Computed values

- La3Sn5 (space group Cmcm), r2SCAN structure, axes b < a < c: PBEsol + Boltzmann transport with a constant relaxation time (remark: the same calculation in r2SCAN missed its lab check on Hall coefficients for a constant mean free path) low-field Hall coefficient R$_{0}$ for H ∥ a at T = 295 K -7.63 ×10⁻¹⁰ m³/C, initial slope dρ_H/dB of the ordinary Hall resistivity for B ∥ b at 295 K (negative if electron-like) -11.5 ×10⁻¹⁰ m³/C, ordinary part of the weak-field Hall coefficient at 295 K for H//c (R$_{H}$ < 0 if electron-like) -4.86 ×10⁻¹⁰ m³/C, orientation-averaged normal Hall coefficient at 295 K (low field, negative for n-type conduction) -8.00 ×10⁻¹⁰ m³/C